Calculated properties

| Formula | Symmetry | Theory | Energy of formation [eV/atom] |
|---|---|---|---|
| Al$_{3}$CuAs$_{2}$Te$_{2}$ | P$\bar{4}$m2 | HSE06 | -0.5 |